r2SCAN predicts that a (110) slab of NiVGe [P2₁/m] (11.3 Å film) has a theoretical bandgap of 0.00 eV. r2SCAN gives Li on a lattice site (LiAg) in 2H-silver (4.17% Li) a lattice parameter a of 2.896 angstrom, a lattice parameter c of 4.734 angstrom, an average distance from the dopant site to its 12 nearest neighbors of 2.880 angstrom and a ΔV_atom/V_atom of -0.833 %. PBEsol gives Sn at the Rh position (SnRh) in a sheet of RhSbS₃ (1 in 8) (remark: doubtful) a vacuum work function of 4.95 eV. PBEsol predicts that Ti at the Sc position (TiSc) in AlSc₄N₅ [I4/m] (1 in 12) has a theoretical occupied-unoccupied gap of 0.000 eV. PBEsol+U predicts that Cu₂Ca₃O₅ [Immm] has a density of states within about 0.4 eV of the Fermi energy of 0.191 states/eV per atom. PBEsol predicts that Cu₂Mg₂Ca [Cmc2₁] (remark: without LO-TO splitting) has a top zone-centre optical mode of 288 cm^-1. HSE06 predicts that S at the O position (SO) (next to 1 Nb) in wolframite indium niobate (1 in 16) has a lattice parameter a of 4.956 angstrom, a cell parameter along the b axis of 5.913 angstrom, a lattice parameter c of 5.175 angstrom, an average distance from the dopant atom to the nearest neighboring atom of 2.378 angstrom and a ΔV_atom/V_atom of 5.088 %. DSH gives gadolinium pyrogermanate [C2/m] a theoretical widest band gap in the vicinity of the Fermi level of 7.226 eV, a theoretical occupied-unoccupied gap of 7.226 eV and a largest local magnetic moment (spin contribution) of 6.978 μB. AM05 predicts that a neutral vacancy on the O sublattice (VO) (site 2 of 4) in α-potassium lutetium tungstate (24-atom cell) has a total spin moment per cell of 2 μB and a largest local magnetic moment (spin contribution) of 1.288 μB. MS-PBEl gives a (001) slab of Nb₂Ta [I4/mmm] (19.7 Å film) a theoretical bandgap of 0.00 eV. RS-DDH predicts that AgLaCa₂F₈ [I4/mmm] has a theoretical widest band gap in the vicinity of the Fermi level of 7.862 eV and a theoretical occupied-unoccupied gap of 7.862 eV. r2SCAN gives a two-dimensional structure of H₃OBr (remark: doubtful) a conduction band minimum below the vacuum level of 2.06 eV. PBEsol gives a (10-10) slab of WV₂ [P-3m1] (3.7 Å film) a density of states within about 0.2 eV of the Fermi energy of 1.458 states/eV per atom. r2SCAN gives a (110) slab of Ru₄NbTi₃ [P4/mmm] (4.3 Å film) an avg. NN distance rNN of 2.517 angstrom, a height difference between the highest and lowest nuclei in the film of 2.220 angstrom and a minimum atomic pair distance r_min of 2.491 angstrom. r2SCAN gives Cs₂TeI₄ [I4/mmm] a cell volume per atom of 54.0 Å3/atom. SCAN+rVV10 gives Pb at the Ga position (PbGa) in GaIn₃N₄ [P-4m2] (1 in 8) (remark: doubtful: the moment doesn't fit the electron count, so bands are partly filled on this k-mesh) a total spin moment per cell of 0.750 μB and a largest local magnetic moment (spin contribution) of 0.096 μB.